At the r2SCAN meta-GGA level, the (100) surface plane of YIr2GaSi (space group P4/nmm) (6.1 Å thin film) shows a mean distance to the closest neighbouring atom of 2.505 Å, a film thickness t from the outermost nuclear positions of 4.343 Å and a shortest interatomic distance d_min of 2.333 Å.
According to DFT (PBEsol), a (001) thin film of Ti5WRu6 (approximately 13 Å thick, {110} in cubic notation, with aluminum replacing the outermost ruthenium) has a mean distance to the closest neighbouring atom of 2.612 Å, a vertical distance between the top and bottom atoms of 11.43 Å and a substituent–host NN distance in the slab of 2.672 Å.
At the r2SCAN meta-GGA level, the (010) surface of CdHg4STe4 (space group Imm2) (11.3 Å film) shows a mean distance to the closest neighbouring atom of 2.713 Å, a film thickness t from the outermost nuclear positions of 9.461 Å and a shortest interatomic distance d_min of 2.632 Å.
At the DFT (PBEsol) level, a (10-10) thin film of Zr6AlAs2 (roughly 13 angstroms thick, using the ordered phase's crystallographic axes, outermost zirconium atoms replaced by titanium) shows a mean distance to the closest neighbouring atom of 2.741 Å, a vertical distance between the top and bottom atoms of 10.58 Å and a substituent–host NN distance in the slab of 2.694 Å.
According to DFT (PBEsol), the (11-20) surface plane of Y2PdAs2 (space group P6_3mc) (6.4 Å thin film) has a mean distance to the closest neighbouring atom of 2.689 Å, a film thickness t from the outermost nuclear positions of 4.699 Å and a shortest interatomic distance d_min of 2.486 Å.
At the r²SCAN+rVV10 level, a two-dimensional structure of NiNb2S6 (space group C2/m) (number of layers: 1) shows a mean distance to the closest neighbouring atom of 2.318 Å, a vertical distance between the top and bottom atoms of 3.536 Å, a lattice parameter a of 3.278 Å and a lattice parameter b of 17.62 Å.
At the r2SCAN meta-GGA level, the (001) surface plane of ScGaAl (space group Pnma) (7.9 Å thin film) shows a mean distance to the closest neighbouring atom of 2.650 Å, a film thickness t from the outermost nuclear positions of 6.640 Å and a shortest interatomic distance d_min of 2.548 Å.
According to r2SCAN meta-GGA, the (110) surface plane of ScHfP2 (space group I4_1/amd) (9.2 Å thin film) has a mean distance to the closest neighbouring atom of 2.555 Å, a film thickness t from the outermost nuclear positions of 7.641 Å and a shortest interatomic distance d_min of 2.444 Å.
According to r2SCAN meta-GGA, the (001) surface plane of Cs2HgBr (space group Cmcm) (7.7 Å thin film) has a mean distance to the closest neighbouring atom of 3.432 Å, a film thickness t from the outermost nuclear positions of 5.559 Å and a shortest interatomic distance d_min of 3.063 Å.
According to r²SCAN+D3(BJ), a two-dimensional structure of NbMo2SSe5 (space group Cm) (2L) has a mean distance to the closest neighbouring atom of 2.493 Å, a vertical distance between the top and bottom atoms of 9.712 Å and a mean spacing of neighbouring layers of 6.337 Å.
At the HSE06+D3 level, a two-dimensional structure of In5GaTeSe5 (space group Cm) (number of layers: 1) shows a mean distance to the closest neighbouring atom of 2.612 Å, a vertical distance between the top and bottom atoms of 5.563 Å, a lattice parameter a of 4.027 Å and a lattice parameter b of 20.91 Å.
At the HSE06 hybrid DFT level, the (11-20) surface plane of CsYbS2 (space group R-3m) (7.9 Å thin film) shows a mean distance to the closest neighbouring atom of 2.808 Å, a film thickness t from the outermost nuclear positions of 7.147 Å and a shortest interatomic distance d_min of 2.523 Å.
At the r2SCAN meta-GGA level, the (110) surface plane of Mg3Y4Ru2 (space group P2/m) (13.6 Å thin film) shows a mean distance to the closest neighbouring atom of 2.730 Å, a film thickness t from the outermost nuclear positions of 12.89 Å and a shortest interatomic distance d_min of 2.434 Å.
According to r2SCAN meta-GGA, the (111) surface plane of Sc6In2N (space group Fm-3m) (15.4 Å thin film) has a mean distance to the closest neighbouring atom of 2.414 Å, a film thickness t from the outermost nuclear positions of 13.05 Å and a shortest interatomic distance d_min of 2.179 Å.
According to r²SCAN+D3(BJ), a two-dimensional structure of W2Mo3S6Se4 (space group Cm) (number of layers: 1) has a mean distance to the closest neighbouring atom of 2.432 Å, a vertical distance between the top and bottom atoms of 3.475 Å, a lattice parameter a of 3.224 Å and a lattice parameter b of 27.88 Å.
At the r2SCAN meta-GGA level, the (100) surface plane of Sc2RuZn4 (space group P4/nmm) (13.4 Å thin film) shows a mean distance to the closest neighbouring atom of 2.551 Å, a film thickness t from the outermost nuclear positions of 12.82 Å and a shortest interatomic distance d_min of 2.456 Å.
At the DFT (PBEsol) level, the (11-20) surface plane of NiCu3 (space group P-6m2) (5.0 Å thin film) shows a mean distance to the closest neighbouring atom of 2.398 Å, a film thickness t from the outermost nuclear positions of 3.593 Å and a shortest interatomic distance d_min of 2.344 Å.
At the DFT (PBEsol) level, the (10-10) surface plane of UPdIn (space group P-62m) (12.4 Å thin film) shows a mean distance to the closest neighbouring atom of 2.773 Å, a film thickness t from the outermost nuclear positions of 10.70 Å and a shortest interatomic distance d_min of 2.718 Å.
According to DFT (PBEsol), the (10-11) surface plane of Y3Pd3Ag2 (space group P6_3/mcm) (8.8 Å thin film) has a mean distance to the closest neighbouring atom of 2.740 Å, a film thickness t from the outermost nuclear positions of 8.029 Å and a shortest interatomic distance d_min of 2.676 Å.
At the HSE06 hybrid DFT level, the (11-20) surface plane of CaHgBr2 (space group R-3m) (8.3 Å thin film) shows a mean distance to the closest neighbouring atom of 2.982 Å, a film thickness t from the outermost nuclear positions of 6.733 Å and a shortest interatomic distance d_min of 2.739 Å.
At the r2SCAN meta-GGA level, the (10-10) surface plane of Sc2Rh4ZnSn (space group R-3m) (5.1 Å thin film) shows a mean distance to the closest neighbouring atom of 2.552 Å, a film thickness t from the outermost nuclear positions of 3.880 Å and a shortest interatomic distance d_min of 2.476 Å.
At the HSE06 hybrid DFT level, the (100) surface plane of YBO2Se (space group Cmc2_1) (11.2 Å thin film) shows a mean distance to the closest neighbouring atom of 1.811 Å, a film thickness t from the outermost nuclear positions of 8.910 Å and a shortest interatomic distance d_min of 1.318 Å.
According to r2SCAN meta-GGA, the (100) surface of Ag4Zn5 (space group I4/mmm) (4.1 Å film) has a mean distance to the closest neighbouring atom of 2.670 Å, a film thickness t from the outermost nuclear positions of 2.828 Å and a shortest interatomic distance d_min of 2.624 Å.
At the r2SCAN meta-GGA level, the (100) surface plane of LiFeCl4 (space group I-4) (11.1 Å thin film) shows a mean distance to the closest neighbouring atom of 2.218 Å, a film thickness t from the outermost nuclear positions of 10.92 Å and a shortest interatomic distance d_min of 2.124 Å.